## a free-standing (101) film of 5 cation layers cut from tetragonal (P42/nmc) Hf0.5Zr0.5O2, indexed on a 3.6 × 3.6 × 5.2 Å cell, Hf and Zr in alternate planes, at +1.5% biaxial strain, bare
r2SCAN+rVV10 results
remark: not checked against measurements; it may have no barrier to the lower form; only metastable
mean M–(μ_2-O) bond distance on the face with negative bound charge: 2.03 Å
average net Bader charge of O with 2 cation neighbors at the P− surface: -1.28 e
mean M–(μ_3-O) bond distance on the face with negative bound charge: 2.17 Å
average net Bader charge of O with 3 cation neighbors at the P− surface: -1.35 e
mean M–(μ_4-O) bond distance on the face with negative bound charge: 2.21 Å
average net Bader charge of O with 4 cation neighbors at the P− surface: -1.33 e

## substrate-free ZrO$_2$ film 5 cation layers thick, cut parallel to the (011) plane of the monoclinic P21/c crystal, uncovered surfaces
r2SCAN+rVV10 results
remark: not checked against measurements
⟨M–O⟩ bond length of 2-coordinated O at the higher-vacuum-level termination: 2.05 Å
average Bader charge of 2-fold cation-coordinated oxygen at the higher-vacuum-level surface: -1.29 e
⟨M–O⟩ bond length of 3-coordinated O at the higher-vacuum-level termination: 2.12 Å
average Bader charge of 3-fold cation-coordinated oxygen at the higher-vacuum-level surface: -1.29 e